First-principles data

amorphous In-Ga-Zn oxide (In:Ga:Zn = 2:3:1), Ga atom (with a share of the trapped electrons; neighbours O at 1.87, 1.88 and 1.95 Å; nearest metal In at 2.68 Å; 1.64 Å from the defect) at an O vacancy (charge 0; the missing O was bonded to 1 In and 2 Ga; nearest metals Ga at 1.6 Å, In at 1.7 Å, Ga at 2.2 Å, Zn at 2.9 Å and In at 3.1 Å) / r2SCAN (remark: not checked against measurements; a learned potential made the glass; with the core hole its sign may differ) / initial-state Ga 1s core-level binding energy shift relative to the Ga average in the defect-free film 0.17 eV / defect-induced initial-state shift in the Ga 1s binding energy of the same atom 0.04 eV
Ge(111), with one F on each top Ge atom, etch step (*Ge)GeF3 + Br2(g) → *GeBr + GeBrF3(g) (Br2 breaking the last Ge-Ge back bond; once the site has reacted with 2 F2), 1.25 nm² cell / RPBE//r²SCAN+rVV10 (remark: not checked against measurements; an adsorbed atom starts beneath the surface) / adsorption energy E_ads prior to reaction, with negative values for exothermic adsorption 0.64 eV / reaction energy from the separated reactants to the separated products -1.94 eV